Relaxed structures from a DFT study of interstitial Li in Mg3CdTe4 (P-43m)

They can include metastable forms and reference structures, such as a clean host or a free molecule. Learned potentials proposed many of the starting structures, and made any amorphous part.

A periodic cell (Cd6LiMg18Te24, charge -1), relaxed in HSE06:
49
Lattice="6.4584 -6.4584 6.4584 6.4584 -6.4584 -6.4584 6.4584 12.9167 0" pbc="T T T"
Te 8.039 -4.805 -4.811
Te 11.246 -1.575 -4.803
Te 11.235 4.884 -4.826
Mg 9.642 -6.415 -3.204
Mg 6.424 -3.178 -3.246
Mg 12.86 -3.169 -3.192
Mg 9.622 0.046 -3.242
Mg 12.852 3.265 -3.24
Mg 9.647 6.524 -3.229
Te 7.984 -1.53 -1.703
Te 4.697 1.765 -1.683
Te 11.257 -11.224 -1.635
Te 4.777 -4.773 -1.629
Te 11.221 -4.766 -1.591
Te 14.533 -1.565 -1.638
Te 11.222 1.693 -1.631
Te 14.49 4.842 -1.647
Te 8.063 4.896 -1.634
Li 6.194 0.206 -0.148
Cd 12.883 -12.873 -0.008
Mg 9.659 -9.621 -0.009
Mg 16.1 -3.171 0.001
Mg 9.606 -3.145 0.015
Cd 12.927 0.098 -0.025
Mg 3.173 3.285 0.039
Mg 9.605 3.27 0.021
Cd 12.841 6.45 -0.024
Cd 6.396 6.487 -0.009
Mg 9.622 9.723 0.025
Cd 12.84 -6.364 0.111
Cd 7.826 -1.376 1.431
Te 8.02 -4.899 1.613
Te 4.69 -1.552 1.605
Te 11.335 -1.522 1.609
Te 14.53 1.718 1.639
Te 7.944 1.757 1.593
Te 11.217 4.854 1.642
Te 8.021 8.116 1.637
Te 11.198 -8.046 1.669
Te 14.511 -4.711 1.669
Mg 6.437 -3.146 3.209
Mg 9.576 0.052 3.209
Mg 12.848 3.265 3.235
Mg 9.659 6.522 3.228
Mg 9.623 -6.408 3.269
Mg 12.845 -3.144 3.255
Te 11.214 1.667 4.825
Te 14.482 4.84 4.832
Te 8.003 -1.541 4.974

A periodic cell (Cd6LiMg18Te24, charge +1), relaxed in DD-RSH-CAM:
49
Lattice="6.4584 -6.4584 6.4584 6.4584 -6.4584 -6.4584 6.4584 12.9167 0" pbc="T T T"
Te 8.124 -4.835 -4.835
Te 11.286 -1.624 -4.806
Te 8.092 1.635 -4.803
Te 11.266 4.804 -4.807
Mg 6.443 -3.22 -3.219
Mg 12.921 -3.22 -3.226
Mg 9.699 0.017 -3.224
Mg 12.906 3.215 -3.225
Mg 9.665 6.436 -3.228
Mg 9.686 -6.46 -3.126
Te 8.114 -1.656 -1.661
Te 11.294 8.063 -1.666
Te 11.289 -4.801 -1.624
Te 1.662 -1.636 -1.628
Te 14.55 -1.643 -1.627
Te 4.784 1.618 -1.633
Te 11.28 1.636 -1.624
Te 8.092 4.801 -1.624
Te 14.546 4.792 -1.627
Cd 12.925 -6.443 0.003
Mg 9.699 -3.218 0.009
Mg 16.13 -3.233 0.006
Li 3.231 -0.007 -0.013
Cd 6.54 -0.006 -0.01
Cd 12.917 -0.003 0.009
Cd 19.291 -0.007 -0.001
Mg 9.7 3.228 0.007
Mg 16.134 3.213 0.01
Mg 3.228 3.331 -0.006
Cd 12.908 6.431 -0.002
Cd 6.459 6.455 -0.01
Mg 9.692 9.576 -0.003
Te 11.295 -8.116 1.615
Te 8.072 -4.804 1.61
Te 4.793 -1.63 1.625
Te 8.1 1.648 1.645
Te 11.273 -1.638 1.655
Te 14.555 1.634 1.654
Te 11.278 4.822 1.656
Te 8.084 8.079 1.655
Mg 9.675 -6.465 3.124
Mg 6.471 -3.245 3.243
Mg 12.93 -3.211 3.216
Mg 9.701 0.019 3.228
Mg 12.892 3.202 3.213
Mg 9.673 6.442 3.238
Te 8.081 -1.614 4.794
Te 11.277 1.647 4.835
Te 11.263 8.107 4.805

A periodic cell (Cd6LiMg18Te24, net moment 1 μB), relaxed in DD-RSH-CAM:
49
Lattice="6.4584 -6.4584 6.4584 6.4584 -6.4584 -6.4584 6.4584 12.9167 0" pbc="T T T"
Cd 6.435 -6.427 -6.42
Te 8.049 -4.756 -4.805
Te 11.212 -1.58 -4.805
Te 11.229 4.875 -4.798
Mg 9.643 -6.415 -3.238
Mg 6.404 -3.176 -3.21
Mg 12.86 -3.184 -3.239
Mg 9.623 0.058 -3.21
Mg 12.875 3.279 -3.229
Mg 9.622 6.502 -3.218
Te 11.265 -4.812 -1.651
Te 4.689 1.775 -1.703
Te 8.055 -8.05 -1.638
Te 14.499 -1.603 -1.639
Te 7.989 -1.534 -1.615
Te 17.65 1.637 -1.572
Te 11.233 1.698 -1.644
Te 8.036 4.865 -1.629
Te 11.217 8.137 -1.641
Li 6.18 0.248 -0.186
Mg 9.678 -3.219 -0.087
Mg 9.626 -9.627 0.03
Mg 3.19 -3.181 -0.001
Mg 16.086 -3.163 0.031
Cd 12.888 0.075 -0.026
Mg 3.164 3.3 -0.011
Mg 9.627 3.258 0
Cd 6.429 6.488 0.037
Cd 12.838 6.479 -0.022
Cd 12.866 -6.407 0.067
Cd 7.804 -1.35 1.415
Te 8.004 -4.771 1.604
Te 4.78 -1.557 1.604
Te 11.216 -1.535 1.607
Te 7.99 1.674 1.597
Te 11.218 4.854 1.642
Te 8.063 8.149 1.649
Te 11.208 -8.041 1.667
Te 14.493 -4.743 1.666
Te 14.496 1.69 1.654
Mg 9.619 -6.365 3.229
Mg 12.821 -3.148 3.227
Mg 12.878 3.298 3.242
Mg 9.631 6.49 3.233
Mg 6.312 -3.238 3.293
Mg 9.682 0.161 3.293
Te 8.057 -8.034 4.828
Te 8.011 -1.552 4.827
Te 11.274 1.728 4.887

A periodic cell (Cd6LiMg18Te24, charge -1), relaxed in DD-RSH-CAM:
49
Lattice="6.4584 -6.4584 6.4584 6.4584 -6.4584 -6.4584 6.4584 12.9167 0" pbc="T T T"
Te 8.042 -4.801 -4.806
Te 11.242 -1.578 -4.799
Te 8.056 1.751 -4.787
Te 11.232 4.881 -4.822
Mg 9.642 -6.415 -3.206
Mg 6.424 -3.177 -3.245
Mg 12.86 -3.169 -3.195
Mg 9.62 0.047 -3.241
Mg 12.852 3.265 -3.239
Mg 9.646 6.524 -3.229
Te 7.987 -1.532 -1.704
Te 4.694 1.769 -1.686
Te 14.494 4.839 -1.651
Te 11.25 -11.223 -1.637
Te 4.773 -4.77 -1.633
Te 11.221 -4.764 -1.598
Te 14.535 -1.57 -1.642
Te 11.218 1.696 -1.634
Te 8.066 4.892 -1.637
Li 6.191 0.21 -0.151
Cd 12.883 -12.873 -0.007
Mg 9.658 -9.621 -0.008
Mg 16.1 -3.17 0.002
Mg 9.609 -3.148 0.013
Cd 12.926 0.097 -0.025
Mg 3.174 3.285 0.041
Mg 9.604 3.27 0.02
Cd 6.396 6.486 -0.008
Cd 12.841 6.45 -0.024
Mg 9.622 9.724 0.025
Cd 12.842 -6.365 0.111
Cd 7.824 -1.373 1.427
Te 8.024 -4.894 1.619
Te 4.688 -1.554 1.606
Te 11.332 -1.528 1.614
Te 14.533 1.721 1.643
Te 7.948 1.759 1.595
Te 11.213 4.85 1.645
Te 8.026 8.12 1.641
Te 11.195 -8.05 1.672
Mg 6.433 -3.149 3.213
Mg 9.579 0.055 3.212
Mg 12.849 3.266 3.235
Mg 9.657 6.521 3.227
Mg 9.624 -6.409 3.269
Mg 12.847 -3.145 3.255
Te 11.212 1.674 4.824
Te 14.486 4.836 4.828
Te 8.009 -1.546 4.969

A periodic cell (Cd6LiMg18Te24, atomic moments summing to 0.5 μB), relaxed in r2SCAN+rVV10:
49
Lattice="6.4584 -6.4584 6.4584 6.4584 -6.4584 -6.4584 6.4584 12.9167 0" pbc="T T T"
Cd 12.896 6.405 -6.447
Te 8.048 -4.866 -4.805
Te 11.247 4.777 -4.818
Mg 9.692 -0.129 -3.287
Mg 9.632 -6.535 -3.227
Mg 6.405 -3.255 -3.241
Mg 12.88 3.194 -3.222
Mg 9.664 6.423 -3.23
Te 11.214 -4.858 -1.645
Te 8.003 -1.66 -1.608
Te 14.512 -1.69 -1.641
Te 4.793 1.554 -1.612
Te 11.239 1.587 -1.634
Te 17.7 1.573 -1.595
Te 8.045 4.789 -1.642
Te 14.494 4.774 -1.606
Te 11.233 8.069 -1.631
Te 8.07 11.239 -1.629
Cd 7.814 1.36 -1.419
Cd 12.873 -6.495 -0.054
Mg 9.624 -3.264 -0.015
Mg 16.117 -3.265 -0.002
Cd 12.909 -0.03 -0.02
Mg 3.176 3.162 -0.014
Mg 16.116 3.195 0.011
Cd 6.407 6.435 -0.027
Cd 12.885 6.449 -0.008
Mg 9.629 9.634 0.034
Mg 9.689 3.236 0.078
Li 6.203 -0.236 0.18
Te 11.253 -8.114 1.615
Te 8.056 -4.854 1.645
Te 14.501 -4.878 1.615
Te 11.208 -1.625 1.584
Te 8.005 1.549 1.61
Te 14.522 1.594 1.643
Te 4.816 4.739 1.585
Te 8.023 8.029 1.647
Te 4.713 -1.748 1.699
Te 11.274 4.828 1.669
Mg 9.657 -6.502 3.216
Mg 6.381 -3.287 3.235
Mg 12.793 -3.22 3.166
Mg 9.621 -0.033 3.225
Mg 6.424 3.166 3.227
Mg 12.897 3.196 3.236
Mg 9.644 6.434 3.25
Te 8.053 -1.695 4.811
Te 11.234 1.601 4.803
